Calculations on trigonal CMoNbSn in P3̄m1, #164 with HSE06 hybrid DFT yield a theoretical energy gap of 0.0 eV.
Calculations on Ti2Ni4CdGa in P4/mmm (on the lattice of Ti2Ni4InGa) with PET-OMat-S (machine-learned potential) yield a frequency of the lowest Γ-point optical mode (negative values denote imaginary frequencies) of 64.65 cm-1.
With DD-RSH-CAM+SOC, we obtain for monoclinic C₄O₆ in P2₁/c, #14 a theoretical direct band gap of 7.163 eV and a 50th-percentile optical transition energy of 14.78 eV.
With DFT-LDA, we obtain for orthorhombic GaS₄V in Pnc2, #30 a density of states within about 0.4 eV of the Fermi energy of 0.455 states/eV per atom.